Calculated properties

1. MgSn5O6, sheet: PBEsol (remark: doubtful) ionization potential 5.4 eV
2. ordered LiTa0.5Nb0.5S3 [Pmc21, orthorhombic]: PBE calculated widest gap in the density of states around E_F 0.607 eV, calculated gap between the highest occupied and lowest unoccupied levels 0.607 eV
3. ordered Sn0.5Si0.25Ge0.25O2 [Immm, orthorhombic], P substituting for O (next to 1 Ge, 1 Si and 1 Sn), on 1 of 16 sublattice sites: r2SCAN cell length a 6.456 angstrom, cell length b 6.227 angstrom, length of lattice vector c 6.793 angstrom, mean distance between the dopant and its 3 nearest neighbours 2.304 angstrom, per-atom volume change ΔV/V_0 10.17 %
4. HfSiO4 [F-43m, cubic], In substituting for Si, on 1 of 4 sublattice sites: rSCAN net spin magnetisation per cell 1 μB, largest local magnetic moment (spin contribution) 0.095 μB
5. ordered In0.5Ga0.5N [Pmc21, orthorhombic], (010) facet, film 17.7 angstroms in thickness: PBE ionization potential 5.1 eV
6. MoSTe [Cm]: PBE calculated widest gap in the density of states around E_F 0.651 eV, calculated gap between the highest occupied and lowest unoccupied levels 0.651 eV
7. ordered TaAs1.5P0.5 [Cm, monoclinic], (010) facet, film 10.0 angstroms in thickness: PBE workfunction 4.5 eV
8. ordered Ta0.5Nb0.5Al3 [C2/m, monoclinic], neutral Al vacancy (next to 8 Al, 3 Nb and 1 Ta), 24-atom cell, chemical potentials of the pure elements: PBE formation energy E_f 2.7 eV
9. D023 ZrAl3 [I4/mmm], neutral Al vacancy (site 2 of 3), 40-atom cell: r2SCAN electronic density of states near the Fermi level (within about 0.4 eV) 0.295 states/eV per atom
10. Cd2TeSe [P-4m2]: PBE+D3(BJ) mean atomic volume 32 Å3/atom
11. NbGeCSi [P3m1]: PBEsol heat of formation 0.2 eV/atom
12. HfZrSe4 [P21/m], sheet, 1 layer: LDA m_h* (harmonic average over directions) 0.155 mₑ